Crystal	Method	Remark	Result
Cr3Si contact to O-terminated diamond (001)	r²SCAN with HSE06 band edges	this method failed its lab check	n-type Schottky barrier height 3.30 eV; p-type Schottky barrier height 2.00 eV
a-Y0.8Be0.2O1.4/Si interface	dielectric-dependent PBE0	a learned potential made the glass; this method failed its lab check	computed forbidden gap width of the dielectric 6.022 eV
tetragonal ZnSnAs2 (100)/cubic InP (100) stack, coincidence cell 2	r²SCAN+rVV10	-	work of separation 1.98 J/m2; shortest interfacial contact distance 2.36 angstrom; dipole at the interface -0.20 eV
cubic ScAl3 (110)/tetragonal AlInP2 (100) [zincblende (110)] stack	r²SCAN+rVV10	-	shortest interfacial contact distance 2.67 angstrom; interfacial dipole energy -1.20 eV